Computed values

* a 3-atom W cluster on α-cristobalite SiO2(101) with 4.9 single silanols per nm², unreacted with the surface: DFT-PBEsol (remark: the same calculation in r2SCAN+rVV10 missed its lab check; may include a change of the surface itself; rests on an intact structure that is metastable against reacting with the surface; the flat form isn't level) energy of the heaped or upright form less the flat-lying form -0.44 eV
* MoCl4 adsorbed on Mo(110) precovered with 10.7 O per nm², 1.12 nm² cell: RPBE//rev-vdW-DF2 (remark: the same calculation in rev-vdW-DF2 missed its lab check on clean surfaces; it may split as it lands; a ligand has nearly left the adsorbed molecule; the layer has a lower arrangement that the search missed) adsorption energy (negative if bound) -0.37 eV